When the B-ended Mo2B(001) (CuAl2 type)/Bi(0001) interface is calculated with r²SCAN+rVV10, the work of separation is 1.12 J/m^2, the adhesion energy Wad (capped at twice the metal's surface energy) is 0.62 J/m^2, the contact angle θ is 0 deg and the interfacial distance is 1.99 Å.
When KAgO(101) [I4/mmm]/ScAl3N4(010) [Cm] [wurtzite (11-20)] is calculated with r²SCAN+rVV10, the work of separation is 1.15 J/m^2, the closest atomic contact across the interface is 1.76 Å and the dipole potential step across the interface is -2.53 eV.
When a SiGe(110) [F-43m]/MgSiN2(100) [Pna21] heterostructure is calculated with r²SCAN+rVV10 with HSE06 band edges, the VBO (SiGe − MgSiN2) is 2.75 eV and the CBO (SiGe − MgSiN2) is -1.83 eV.
When LaOCl(001) [P4/nmm]/Ag(100) [Fm-3m] is calculated with r²SCAN+rVV10 (remark: this method missed its lab check), the out-of-plane static dielectric constant of the film is 10.6.
We ran r²SCAN on a largely disordered PbTi/amorphous Al2O3 gate stack, interfacial oxygen 4.5 nm⁻² (remark: a learned potential made the glass; this method failed its lab check) and found that its effective work function is 4.015 eV.
When a film of CuAu3(111) [Pm-3m] on SiC2N4(111) [Pn-3m] is calculated with r²SCAN+rVV10 with HSE06 band edges (remark: this method failed a lab check: a barrier's change between two metals on one substrate), the electron Schottky barrier is 3.63 eV and the hole Schottky barrier is 1.93 eV.
When the C(111) (diamond structure)/Ti(0001) interface is calculated with r²SCAN+rVV10 with HSE06 band edges, the electron Schottky barrier is 3.98 eV.
When ML α-In2Se3 (tetrahedral In down) supported on Ag(100) is calculated with r²SCAN+rVV10, the unrelaxed work of adhesion is 0.553 J/m^2, the interlayer distance is 2.656 Å, the WF of the contact is 4.301 eV and the vacuum-level shift ΔE_vac upon sheet adsorption is 1.138 eV.